At the transition-state theory on HSE06-D3(BJ)//r²SCAN+rVV10 level, tris(acetylacetonato)ruthenium adsorbed on amorphous WO3 with an OH density of 4.1 nm⁻², as a model of native W oxide (simulation cell cross-section 1.46 nm²) (remark: not checked against measurements; one patch of a glass that a learned potential made) shows a Arrhenius activation energy of molecular desorption (250 °C) of 1.37 eV, a log10 of the rate constant of molecular desorption in s⁻¹ (150 °C) of 3.6, a log10 of the rate constant of molecular desorption in s⁻¹ (250 °C) of 6.7, a log10 of the rate constant of molecular desorption in s⁻¹ (350 °C) of 8.8 and a log10 of the rate constant of molecular desorption in s⁻¹ (450 °C) of 10.3.
According to BEEF-vdW on rescaled rev-vdW-DF2 geometries, the Ru(10-10) slab with a single Cl-for-Ru substitution at 4.6 Å depth (remark: the same calculation in rev-vdW-DF2 missed its lab check on pure metals) has a substitution energy (Cl taken from gaseous HCl minus ½ H2, Ru returned to solid Ru) of 4.55 eV.
According to harmonic transition-state theory on rev-vdW-DF2, the reaction Co(tmeda)* → Co* + tmeda* on Al/Co-terminated CoAl(110) (tmeda: tetramethylethylenediamine) (remark: this method missed its lab check on barriers; the program warned about an electronic state; no saddle was found on the path) has a log10 of the forward rate constant in s⁻¹ (200 °C) of -1.7, a log10 of the forward rate constant in s⁻¹ (300 °C) of 1.0, a log10 of the forward rate constant in s⁻¹ (400 °C) of 2.9 and a log10 of the backward rate constant in s⁻¹ (300 °C, per site at unit coverages) of 8.6.
At the optB88-vdW//PBE0-D3(BJ) level, the gas-phase reaction MoOF2 → MoF2 + O (remark: not checked against measurements) shows a reaction enthalpy at 298 K of 718.7 kJ/mol.
According to r2SCAN meta-GGA, an In atom (bonded to 6 O; 3.32 Å from the defect) at an O vacancy holding one H (charge -1; as H on metal; the missing O was bonded to 3 In and 1 Ga; nearest metals In at 1.6 Å, In at 1.7 Å, In at 2.5 Å, In at 3.3 Å and In at 3.4 Å) in a-In–Ga–Zn–O with cation ratio In:Ga:Zn = 4:1:1 (remark: not checked against measurements; a learned potential made the glass; it may ionize in a larger cell; metals trap two of the electrons, and in HSE06 such forms are almost never as stable as charge +1; without the cell's charged background, about 0.2 eV higher per unit of positive charge; with the core hole its sign may differ) has an initial-state In 1s binding-energy shift (relative to its element's mean in the defect-free film) of 0.03 eV and an initial-state In 1s binding-energy shift (relative to the same atom without the defect) of -0.09 eV.
At the ωB97M-V//ωB97X-D3(BJ) level, the electron-induced cleavage of a free YCl3(NH3) molecule into neutral YCl3, the NH3⁺ fragment ion and 2 outgoing electrons (remark: not checked against measurements) shows a thermochemical threshold energy at 0 K of 11.58 eV.
At the a collision-limit estimate on r²SCAN-D4//PBE0-D3(BJ) level, the gas-phase reaction [GaBr3]2 → 2 GaBr3 (remark: not checked against measurements) shows a log10 of an upper bound on the high-pressure rate constant in s⁻¹ (200 °C) of 9.3, a log10 of an upper bound on the high-pressure rate constant in s⁻¹ (300 °C) of 11.0 and a log10 of an upper bound on the high-pressure rate constant in s⁻¹ (400 °C) of 12.2.
According to ωB97M(2)//PBE0-D3(BJ), the gas-phase reaction AlPhCl2 → AlCl2 + Ph (remark: not checked against measurements) has a bond dissociation enthalpy at 298 K of 399.5 kJ/mol.
According to GGA-PBEsol, O diffusion along the Σ3 (110) twist grain boundary in bcc Mo (remark: the same calculation in r2SCAN missed its lab check) has an activation energy including any defect formation (along [1-12]) of 0.94 eV and an activation energy including any defect formation (along [1-1-1]) of 0.99 eV.
At the r²SCAN+rVV10 level, the reaction N-H* + SiMe3(NMe2) → N-SiMe3* + HNMe2 (first ligand exchange) on aminated monoclinic HfO2(001), with 3.8 bridging NH2 and 3.8 bridging OH per nm² (periodic surface cell, 1.06 nm²) shows a zero-point correction to the activation barrier (from the adsorbed state) of -0.02 eV, a zero-point correction to the transition-state energy (relative to the separated reactants) of -0.01 eV, a zero-point correction to the adsorption energy before reaction of 0.01 eV and a zero-point correction to the reaction energy (from the separated reactants to the separated products) of 0.03 eV.
According to r²SCAN+rVV10//rev-vdW-DF2, the conversion of adsorbed CHCHCCCH2CHC and adsorbed oxygen into adsorbed CCHCH2CCCHC and adsorbed OH on Ir(111) (remark: the same calculation in rev-vdW-DF2 missed its lab check; a much lower path may exist) has an activation barrier from the separately adsorbed reactants of 1.89 eV.
At the r²SCAN+rVV10 level, the reaction nPrCOOH → C4H7O2* + H* (by O-H scission, opening one of the surface's Si-N bonds; nPrCOOH = butanoic acid) on a-Si3N4 surface bearing 4.3 NH2 groups and 4.3 NH groups per nm² (simulation cell cross-section 1.16 nm²) (remark: its edge-sharing tetrahedra may be unusually reactive; one patch of a glass that a learned potential made; the slab has a lower form) shows a length of the new H-N bond in the product of 1.01 Å and a length of the new O-Si bond in the product of 1.70 Å.
At the r2SCAN meta-GGA level, an O atom (bonded to 2 In and 1 Ga; 3.13 Å from the defect) at an O vacancy holding one H (charge +1; as H on metal; the missing O was bonded to 2 In and 2 Zn; nearest metals Zn at 1.8 Å, In at 2.1 Å, In at 2.5 Å, Zn at 2.6 Å and In at 3.1 Å) in amorphous In-Ga-Zn oxide (In:Ga:Zn = 3:1:2) (remark: such values missed their lab check; a learned potential made the glass) shows a quadrupole coupling C_Q of ¹⁷O of 5.44 MHz and a field-gradient asymmetry η of 0.45.
According to r2SCAN meta-GGA, the (Hf(Ga)–Vac(Ga)) defect complex in monoclinic gallium(III) oxide (lowest-energy structure on the migration pathway) (remark: depends on the cell's size; not checked against measurements) has a relaxation volume (charge -2, Fermi level at the valence band top) of 8.8 Å³ and a relaxation volume (charge -2, Fermi level at the conduction band bottom) of -5.6 Å³.
According to r²SCAN+rVV10, lone silver atom on a free-standing one-layer 1H-MoSe2 membrane with one missing Se atom in the top face (landing site when arriving from above) has a Bader charge of Ag of 0.05 e, a Hirshfeld moment of Ag of 0.06 μB, a net spin moment of 1 μB and a shortest Ag-Mo distance of 2.78 Å.
According to scalar-relativistic Hartree-Fock, the isolated neutral Te–I diatomic system (lowest-lying state found, measured from the free-atom dissociation limit) (remark: not checked against measurements) has an interaction energy (1.4 Å apart) of 71.21 eV, an interaction energy (1.5 Å apart) of 49.64 eV, an interaction energy (1.6 Å apart) of 34.32 eV, an interaction energy (1.8 Å apart) of 15.56 eV, an interaction energy (2 Å apart) of 6.188 eV and an interaction energy (2.2 Å apart) of 1.764 eV.
According to r²SCAN with HSE06 band edges, the F(C) defect in carbon (C) (No. 227) (remark: a lower state may be missing; a further charge may be stable) has a highest stable charge of 1 e.
According to ωB97M-V//ωB97X-D3(BJ), the gas-phase dissociation GeEt⁻ → Ge + C2H5⁻ (remark: not checked against measurements; an atom's spin-orbit lowering may be too small) has a dissociation energy at 0 K of 3.43 eV.
According to r2SCAN meta-GGA, an O atom (bonded to 4 Zn; 3.49 Å from the defect) at an O vacancy (charge 0; the missing O was bonded to 2 In and 2 Zn; nearest metals Zn at 2.1 Å, In at 2.3 Å, Zn at 2.3 Å, In at 2.5 Å and Zn at 2.9 Å) in a-In–Ga–Zn–O with cation ratio In:Ga:Zn = 5:1:6 (remark: such values missed their lab check; a learned potential made the glass; it may ionize in a larger cell) has a quadrupole coupling C_Q of ¹⁷O of -3.40 MHz and a field-gradient asymmetry η of 0.55.
According to LAK on r²SCAN geometries, an O atom (bonded to 1 In and 2 Ga; 3.01 Å from the defect) at an O vacancy holding one H (charge +1; as H on metal; the missing O was bonded to 1 In and 3 Ga; nearest metals Ga at 2.0 Å, In at 2.3 Å, Ga at 2.4 Å, Ga at 2.9 Å and In at 3.6 Å) in amorphous indium-gallium oxide (1:5 In:Ga) (remark: such values missed their lab check; a learned potential made the glass) has a quadrupole coupling C_Q of ¹⁷O of 5.04 MHz.
At the transition-state theory on ωB97M-V//PBE0-D3(BJ) level, the gas-phase reaction BiH2(nPr) → BiH + C3H8 (remark: not checked against measurements; the products need a change of spin) shows a log10 of the high-pressure rate constant in s⁻¹ (200 °C) of -3.1, a log10 of the high-pressure rate constant in s⁻¹ (300 °C) of -0.2 and a log10 of the high-pressure rate constant in s⁻¹ (400 °C) of 1.9.
According to PBEsol (partly with r²SCAN force constants) + T-matrix and Boltzmann transport, the H(P) defect in zinc-blende gallium(III) phosphide (+2 charge state, H displaced from the lattice site on relaxation, without phonon–carrier scattering) (remark: the same calculation in r2SCAN missed its lab check on dopants that give free carriers; the defect's scattering is probably a little low; rough, as an atom is too loosely held to be harmonic) has a lattice thermal conductivity at 300 K (1e17 defects/cm³) of 94.0 W/(m K), a lattice thermal conductivity at 300 K (1e18 defects/cm³) of 78.4 W/(m K), a lattice thermal conductivity at 300 K (1e19 defects/cm³) of 46.5 W/(m K) and a lattice thermal conductivity at 300 K (1e20 defects/cm³) of 20.1 W/(m K).
At the binary-encounter-Bethe (BEB) theory on Hartree-Fock orbitals with an ωB97M-V threshold level, gaseous RuEt (name: ethylruthenium) (remark: not checked against measurements; Hartree-Fock's electronic state may differ from DFT's; a species has a lower, rearranged form) shows an electron-impact ionization rate coefficient (Maxwellian electrons, kT = 2 eV) of 7.8e-16 m³/s, an electron-impact ionization rate coefficient (Maxwellian electrons, kT = 3 eV) of 4.5e-15 m³/s, an electron-impact ionization rate coefficient (Maxwellian electrons, kT = 5 eV) of 2.3e-14 m³/s and an electron-impact ionization rate coefficient (Maxwellian electrons, kT = 10 eV) of 9.9e-14 m³/s.
According to scalar-relativistic Hartree-Fock, the isolated neutral In–Cs diatomic system (energy: CM frame, scattering: classical, potential: repulsive part, state: lowest found) (remark: not checked against measurements) has a momentum-transfer cross section (at 100 eV) of 6.04 Å², a momentum-transfer cross section (at 300 eV) of 3.77 Å², a momentum-transfer cross section (at 1000 eV) of 2.13 Å² and a momentum-transfer cross section (at 3000 eV) of 1.14 Å².